Cd2HgTe3 (space group Pm) by PBEsol+D3 => heat of formation -0.2 eV atom⁻¹
rhombohedral ZnSiSe3 (space group R3c), (11-20) surface, 6.5 Å thick film by DFT (PBE) (remark: doubtful: the cells may differ in a second way, such as a distortion that only some of them made, so their differences needn't come from the stated change) => valence band maximum below the vacuum level 5.4 eV